GaZn2NiIr2Zr3 (Cm, no. 8), hafnium atom occupying a zirconium lattice site (HfZr) (site 1 of 2), 1 in every 9 substituted
functional: vdW-DF3-opt1
electronic DOS in a window of about ±0.4 eV centered on the Fermi energy: 0.641 states/eV per atom

Ti8PbO9 (R3m), middle pair
functional: GFN1-xTB (tight binding)
electronic DOS in a window of about ±0.4 eV centered on the Fermi energy: 1.741 states/eV per atom

CuMg2As2O8 (P-1, no. 2), (001) facet, 12.4 Å thick
functional: HSE06
calculated band gap: 4.1 eV

ordered In0.2Ga0.8As (I-4m2, no. 119), neutral arsenic vacancy (VAs) (site 3 of 3), 30-site supercell, all Δμ = 0 relative to the elemental phases
functional: AM05
remark: doubtful: it includes the strain energy of another functional's geometry
formation energy: 3.3 eV

TaNb3V2C3 (P3m1), neutral C vacancy (next to 3 Ta and 3 V), 36-atom cell
functional: GGA-PBEsol
electronic DOS in a window of about ±0.4 eV centered on the Fermi energy: 0.672 states/eV per atom

Ba3SiO (Imma), neutral Ba vacancy (site 1 of 2), 30-atom cell, from the pure elements
functional: r2SCAN+rVV10
formation energy: 2.2 eV

ZrTeS4 (C2/m, no. 12), two-dimensional structure, 3-layer stack
functional: MS-B86bl
ionisation energy: 5.8 eV

BaPt2GeBi (P21/m, no. 11), (100) facet, 4.8 Å thick
functional: HISS
remark: doubtful: it includes the strain energy of another functional's geometry
surface formation energy: 0.6 J/m^2

rock-salt LuS (Fm-3m)
functional: PET-MAD-S 1.6 (machine-learned potential)
isotropic aggregate VP: 4.471 km/s
polycrystalline shear wave velocity: 2.465 km/s
θD from elastic constants: 304.4 K

Cu2SrO3 (Cmmm, no. 65), fluorine atom occupying an oxygen lattice site (FO) (3-fold site), 8.33% F-doped
functional: HISS
electronic DOS in a window of about ±0.4 eV centered on the Fermi energy: 0.223 states/eV per atom

ordered Mg0.5Cd0.5Se (P-4m2, no. 115)
functional: WC
calculated band gap: 1.3 eV

Ga5Ba, (10-10)-oriented slab, approximately 8 Å thick
functional: LDA
WF: 4.2 eV

ordered Hg0.375Zn0.625S0.625Se0.375 (P3m1, no. 156), neutral mercury vacancy (VHg) (site 3 of 3), 48-site supercell, all Δμ = 0 relative to the elemental phases
functional: GGA-PBEsol
formation energy: 1.0 eV

IrZrAs (P31m, no. 157), silicon atom occupying an arsenic lattice site (SiAs) (next to 3 Ir and 6 Zr), 1 in every 9 substituted
functional: HSE06
substitution energy E_sub: -0.6 eV

TaWO4 (Cm)
functional: r2SCAN+D3(BJ)
mean interlayer distance: 4.922 Å

TaMo2C2 (P4/mbm)
functional: PBEsol+DMFT
largest screened d-shell local moment in the paramagnetic phase: 0.106 μ_B
highest instantaneous on-site magnetic moment of the d electrons: 1.730 μ_B
ratio of the quasiparticle effective mass to the band mass: 1.066

Hf2Ba3O7 (I4/mmm, no. 139)
functional: SOGGA11
calculated widest DOS gap near the Fermi level EF: 3.848 eV
calculated highest occupied to lowest unoccupied eigenvalue gap: 3.848 eV

ordered In0.5Ga0.5S0.5Se0.5 (Pmn21, no. 31), (100) facet, 7.7 Å thick
functional: GGA-PBEsol
conduction band minimum below the vacuum level: 4.6 eV

ilmenite-type VCuO3 (R-3, no. 148), bismuth atom occupying a vanadium lattice site (Bi_V), 1 in every 8 substituted
functional: r²SCAN
total spin moment per cell: 2 μ_B
largest local spin magnetic moment μ_spin: 0.391 μ_B

Al2CrV3C2 (P3m1, no. 156)
functional: HSE06
calculated band gap: 0.0 eV

Li2RbF3 (I4/mmm, no. 139), (100) facet, 7.7 Å thick
functional: GGA-PBEsol
conduction band minimum below the vacuum level: 1.0 eV

monoclinic TaInO4, zinc atom occupying an indium lattice site (ZnIn), 1 in every 4 substituted
functional: r²SCAN
substitution energy E_sub: 3.1 eV

NbW4Mo (P3m1), (11-20) surface, 9.0 Å film
functional: r2SCAN+SOC
remark: doubtful
electronic DOS in a window of about ±0.2 eV centered on the Fermi energy: 0.614 states/eV per atom

Bi3Sb3S4Te5 (P1)
functional: r2SCAN+D3(BJ)
volume: 30 Å^3/atom